{"compound": "HfNiPtZn(100) surface", "space_group": "I-4m2, #119", "system": "7.9 Å thick film", "method": "HSEsol", "N(E) within ~0.2 eV of EF [states/eV per atom]": 0.521}
{"compound": "GePtZr2(010) surface", "space_group": "P21/m, #11", "system": "7.8 Å thick film", "method": "vdW-DF3-opt1", "remark": "doubtful: it includes the strain energy of another functional's geometry", "surface energy γ [J m-2]": 1.94}